First-principles data

According to Boltzmann equation in PET-MAD, on a structure that the potential relaxed and DFT didn't, Cd₃Sb₂O₈ (space group I4₁/a, #88) (temperature: 300) has a mean LTC at 300 K (phonon Boltzmann equation, machine-learned force field) of 1.53 W/(m K), a κ_ph at 300 K along the most thermally conductive direction, from the BTE using a machine learning potential (MLP) of 1.56 W/(m K), a smallest principal value of the MLIP-based BTE lattice thermal conductivity tensor at 300 K of 1.52 W/(m K), an anisotropy factor κ_lat(max)/κ_lat(min) at T = 300 K from the BTE with MLIP force constants of 1.03, a mean phonon thermal conductivity κ_ph at 300 K for isotopically pure material (Boltzmann transport, machine-learned force field) of 1.53 W/(m K) and an average fractional linewidth Γ/ω at T = 300 K from the phonon BTE with an ML potential of 4.20 %.
According to Boltzmann equation in PET-MAD, on a structure that the potential relaxed and DFT didn't, YCo₃O₆ (space group Cm, #8) (temperature: 300) has a mean LTC at 300 K (phonon Boltzmann equation, machine-learned force field) of 33.78 W/(m K), a κ_ph at 300 K along the most thermally conductive direction, from the BTE using a machine learning potential (MLP) of 42.74 W/(m K), a smallest principal value of the MLIP-based BTE lattice thermal conductivity tensor at 300 K of 18.41 W/(m K), an anisotropy factor κ_lat(max)/κ_lat(min) at T = 300 K from the BTE with MLIP force constants of 2.32, a mean phonon thermal conductivity κ_ph at 300 K for isotopically pure material (Boltzmann transport, machine-learned force field) of 33.81 W/(m K) and an average fractional linewidth Γ/ω at T = 300 K from the phonon BTE with an ML potential of 0.44 %.
According to Boltzmann equation in PET-MAD, on a structure that the potential relaxed and DFT didn't, Cs₂CuCdInS₄ (space group Cc, #9) (temperature: 300) has a mean LTC at 300 K (phonon Boltzmann equation, machine-learned force field) of 0.57 W/(m K), a κ_ph at 300 K along the most thermally conductive direction, from the BTE using a machine learning potential (MLP) of 0.61 W/(m K), a smallest principal value of the MLIP-based BTE lattice thermal conductivity tensor at 300 K of 0.49 W/(m K), an anisotropy factor κ_lat(max)/κ_lat(min) at T = 300 K from the BTE with MLIP force constants of 1.24, a mean phonon thermal conductivity κ_ph at 300 K for isotopically pure material (Boltzmann transport, machine-learned force field) of 0.57 W/(m K) and an average fractional linewidth Γ/ω at T = 300 K from the phonon BTE with an ML potential of 5.59 %.
At the Boltzmann equation in PET-MAD, on a structure that the potential relaxed and DFT didn't level, Tl₄Al₃Si₃O₁₂F (space group P4̄3n, #218) (temperature: 300) shows a mean LTC at 300 K (phonon Boltzmann equation, machine-learned force field) of 1.34 W/(m K), a κ_ph at 300 K along the most thermally conductive direction, from the BTE using a machine learning potential (MLP) of 1.34 W/(m K), a smallest principal value of the MLIP-based BTE lattice thermal conductivity tensor at 300 K of 1.34 W/(m K), an anisotropy factor κ_lat(max)/κ_lat(min) at T = 300 K from the BTE with MLIP force constants of 1.00, a mean phonon thermal conductivity κ_ph at 300 K for isotopically pure material (Boltzmann transport, machine-learned force field) of 1.34 W/(m K) and an average fractional linewidth Γ/ω at T = 300 K from the phonon BTE with an ML potential of 4.89 %.
According to Boltzmann equation in PET-MAD, on a structure that the potential relaxed and DFT didn't, magnesium orthosilicate (Mg₂SiO₄) (space group Pnma, #62) (temperature: 300) has a mean LTC at 300 K (phonon Boltzmann equation, machine-learned force field) of 10.10 W/(m K), a κ_ph at 300 K along the most thermally conductive direction, from the BTE using a machine learning potential (MLP) of 13.44 W/(m K), a smallest principal value of the MLIP-based BTE lattice thermal conductivity tensor at 300 K of 5.32 W/(m K), an anisotropy factor κ_lat(max)/κ_lat(min) at T = 300 K from the BTE with MLIP force constants of 2.53, a mean phonon thermal conductivity κ_ph at 300 K for isotopically pure material (Boltzmann transport, machine-learned force field) of 10.24 W/(m K) and an average fractional linewidth Γ/ω at T = 300 K from the phonon BTE with an ML potential of 1.28 %. Experimentally, it has a thermal conductivity of 5.13 W/(m K) (forsterite, 295 K).
According to Boltzmann equation in PET-OMAD, on a structure that the potential relaxed and DFT didn't, tungsten telluride (WTe₂) (space group P6₃/mmc, #194) (temperature: 300, grain: 50) has a mean LTC at 300 K (phonon Boltzmann equation, machine-learned force field) of 20.97 W/(m K), a κ_ph at 300 K along the most thermally conductive direction, from the BTE using a machine learning potential (MLP) of 30.79 W/(m K), a smallest principal value of the MLIP-based BTE lattice thermal conductivity tensor at 300 K of 1.33 W/(m K), an anisotropy factor κ_lat(max)/κ_lat(min) at T = 300 K from the BTE with MLIP force constants of 23.24, a mean phonon thermal conductivity κ_ph at 300 K for isotopically pure material (Boltzmann transport, machine-learned force field) of 21.87 W/(m K) and an average fractional linewidth Γ/ω at T = 300 K from the phonon BTE with an ML potential of 0.33 %.
At the Boltzmann equation in PET-MAD, on a structure that the potential relaxed and DFT didn't level, TlBaLaSc₂Se₂S₄ (space group Cc, #9) (temperature: 300) shows a mean LTC at 300 K (phonon Boltzmann equation, machine-learned force field) of 0.53 W/(m K), a κ_ph at 300 K along the most thermally conductive direction, from the BTE using a machine learning potential (MLP) of 0.74 W/(m K), an anisotropy factor κ_lat(max)/κ_lat(min) at T = 300 K from the BTE with MLIP force constants of 1.97, a mean phonon thermal conductivity κ_ph at 300 K for isotopically pure material (Boltzmann transport, machine-learned force field) of 0.53 W/(m K), an average fractional linewidth Γ/ω at T = 300 K from the phonon BTE with an ML potential of 5.91 % and a proportion of lattice thermal conductivity due to interband phonon tunnelling at 300 K (Boltzmann transport, machine-learned interatomic potential) of 45.37 %.
According to Boltzmann equation in PET-MAD, on a structure that the potential relaxed and DFT didn't, orthorhombic ZnSnN2 (space group Pna21) (temperature: 300) has a mean LTC at 300 K (phonon Boltzmann equation, machine-learned force field) of 45.96 W/(m K), a κ_ph at 300 K along the most thermally conductive direction, from the BTE using a machine learning potential (MLP) of 49.28 W/(m K), a smallest principal value of the MLIP-based BTE lattice thermal conductivity tensor at 300 K of 43.63 W/(m K), an anisotropy factor κ_lat(max)/κ_lat(min) at T = 300 K from the BTE with MLIP force constants of 1.13, a mean phonon thermal conductivity κ_ph at 300 K for isotopically pure material (Boltzmann transport, machine-learned force field) of 52.98 W/(m K) and an average fractional linewidth Γ/ω at T = 300 K from the phonon BTE with an ML potential of 0.45 %.
At the Boltzmann equation in PET-MAD, on a structure that the potential relaxed and DFT didn't level, Y₂WN₄ (space group Pnma, #62) (temperature: 300) shows a mean LTC at 300 K (phonon Boltzmann equation, machine-learned force field) of 9.52 W/(m K), a κ_ph at 300 K along the most thermally conductive direction, from the BTE using a machine learning potential (MLP) of 11.02 W/(m K), a smallest principal value of the MLIP-based BTE lattice thermal conductivity tensor at 300 K of 6.66 W/(m K), an anisotropy factor κ_lat(max)/κ_lat(min) at T = 300 K from the BTE with MLIP force constants of 1.66, a mean phonon thermal conductivity κ_ph at 300 K for isotopically pure material (Boltzmann transport, machine-learned force field) of 9.55 W/(m K) and an average fractional linewidth Γ/ω at T = 300 K from the phonon BTE with an ML potential of 1.46 %.
According to Boltzmann equation in PET-MAD, on a structure that the potential relaxed and DFT didn't, CsSc2SbO6 (space group R-3) (temperature: 300) has a mean LTC at 300 K (phonon Boltzmann equation, machine-learned force field) of 4.76 W/(m K), a κ_ph at 300 K along the most thermally conductive direction, from the BTE using a machine learning potential (MLP) of 6.73 W/(m K), a smallest principal value of the MLIP-based BTE lattice thermal conductivity tensor at 300 K of 0.82 W/(m K), an anisotropy factor κ_lat(max)/κ_lat(min) at T = 300 K from the BTE with MLIP force constants of 8.26, a mean phonon thermal conductivity κ_ph at 300 K for isotopically pure material (Boltzmann transport, machine-learned force field) of 4.77 W/(m K) and an average fractional linewidth Γ/ω at T = 300 K from the phonon BTE with an ML potential of 2.10 %.
According to Boltzmann equation in PET-OMat, on a structure that the potential relaxed and DFT didn't, Rb₂Mn₂O₃ (space group P2₁/c, #14) (temperature: 300) has a mean LTC at 300 K (phonon Boltzmann equation, machine-learned force field) of 1.66 W/(m K), a κ_ph at 300 K along the most thermally conductive direction, from the BTE using a machine learning potential (MLP) of 1.88 W/(m K), a smallest principal value of the MLIP-based BTE lattice thermal conductivity tensor at 300 K of 1.41 W/(m K), an anisotropy factor κ_lat(max)/κ_lat(min) at T = 300 K from the BTE with MLIP force constants of 1.33, a mean phonon thermal conductivity κ_ph at 300 K for isotopically pure material (Boltzmann transport, machine-learned force field) of 1.66 W/(m K) and an average fractional linewidth Γ/ω at T = 300 K from the phonon BTE with an ML potential of 4.50 %.
According to Boltzmann equation in PET-OMat, on a structure that the potential relaxed and DFT didn't, Rb₂UMoSb₂O₁₂ (space group Pmc2₁, #26) (temperature: 300) has a mean LTC at 300 K (phonon Boltzmann equation, machine-learned force field) of 1.17 W/(m K), a κ_ph at 300 K along the most thermally conductive direction, from the BTE using a machine learning potential (MLP) of 1.41 W/(m K), a smallest principal value of the MLIP-based BTE lattice thermal conductivity tensor at 300 K of 1.03 W/(m K), an anisotropy factor κ_lat(max)/κ_lat(min) at T = 300 K from the BTE with MLIP force constants of 1.37, a mean phonon thermal conductivity κ_ph at 300 K for isotopically pure material (Boltzmann transport, machine-learned force field) of 1.17 W/(m K) and an average fractional linewidth Γ/ω at T = 300 K from the phonon BTE with an ML potential of 3.30 %.
According to Boltzmann equation in PET-MAD, on a structure that the potential relaxed and DFT didn't, YNb3O6 (space group P-62m) (temperature: 300) has a mean LTC at 300 K (phonon Boltzmann equation, machine-learned force field) of 30.86 W/(m K), a κ_ph at 300 K along the most thermally conductive direction, from the BTE using a machine learning potential (MLP) of 37.45 W/(m K), a smallest principal value of the MLIP-based BTE lattice thermal conductivity tensor at 300 K of 17.67 W/(m K), an anisotropy factor κ_lat(max)/κ_lat(min) at T = 300 K from the BTE with MLIP force constants of 2.12, a mean phonon thermal conductivity κ_ph at 300 K for isotopically pure material (Boltzmann transport, machine-learned force field) of 30.89 W/(m K) and an average fractional linewidth Γ/ω at T = 300 K from the phonon BTE with an ML potential of 0.43 %.
According to Boltzmann equation in PET-MAD, on a structure that the potential relaxed and DFT didn't, KNbO₂ (space group R3m, #160) (temperature: 300) has a mean LTC at 300 K (phonon Boltzmann equation, machine-learned force field) of 27.74 W/(m K), a κ_ph at 300 K along the most thermally conductive direction, from the BTE using a machine learning potential (MLP) of 36.91 W/(m K), a smallest principal value of the MLIP-based BTE lattice thermal conductivity tensor at 300 K of 9.40 W/(m K), an anisotropy factor κ_lat(max)/κ_lat(min) at T = 300 K from the BTE with MLIP force constants of 3.93, a mean phonon thermal conductivity κ_ph at 300 K for isotopically pure material (Boltzmann transport, machine-learned force field) of 28.25 W/(m K) and an average fractional linewidth Γ/ω at T = 300 K from the phonon BTE with an ML potential of 0.60 %.
According to Boltzmann equation in PET-MAD, on a structure that the potential relaxed and DFT didn't, ThMgAsN (space group P4/nmm, #129) (temperature: 300) has a mean LTC at 300 K (phonon Boltzmann equation, machine-learned force field) of 9.53 W/(m K), a κ_ph at 300 K along the most thermally conductive direction, from the BTE using a machine learning potential (MLP) of 13.36 W/(m K), a smallest principal value of the MLIP-based BTE lattice thermal conductivity tensor at 300 K of 1.85 W/(m K), an anisotropy factor κ_lat(max)/κ_lat(min) at T = 300 K from the BTE with MLIP force constants of 7.20, a mean phonon thermal conductivity κ_ph at 300 K for isotopically pure material (Boltzmann transport, machine-learned force field) of 9.80 W/(m K) and an average fractional linewidth Γ/ω at T = 300 K from the phonon BTE with an ML potential of 1.09 %.
According to Boltzmann equation in PET-MAD, on a structure that the potential relaxed and DFT didn't, KCdP (space group P4/nmm, #129) (temperature: 300) has a mean LTC at 300 K (phonon Boltzmann equation, machine-learned force field) of 2.55 W/(m K), a κ_ph at 300 K along the most thermally conductive direction, from the BTE using a machine learning potential (MLP) of 3.06 W/(m K), a smallest principal value of the MLIP-based BTE lattice thermal conductivity tensor at 300 K of 1.53 W/(m K), an anisotropy factor κ_lat(max)/κ_lat(min) at T = 300 K from the BTE with MLIP force constants of 2.00, a mean phonon thermal conductivity κ_ph at 300 K for isotopically pure material (Boltzmann transport, machine-learned force field) of 2.58 W/(m K) and an average fractional linewidth Γ/ω at T = 300 K from the phonon BTE with an ML potential of 2.40 %.